Simulation summary

GeTe, (100) film, about 12 Å thick, with Pb for the outermost Ge | rev-vdW-DF2 | CBM depth below vacuum: 3.68 eV
Ga3AlAs4 (Cm), (010) surface, 10.2 Å film | PBE+D3(BJ) | CBM depth below vacuum: 3.94 eV
stishovite (SiO2) (P42/mnm), (100) surface, 6.3 Å film | GGA-PBE | CBM depth below vacuum: 4.04 eV [lab value: SiO2 (amorphous): electron affinity 0.9 eV (300 K, approximate)]
ordered Ga₀.₂Al₀.₈As₀.₆Sb₀.₄ (R3m), (112̄0) slab, slab thickness = 6.3 Å | GGA-PBE | CBM depth below vacuum: 4.87 eV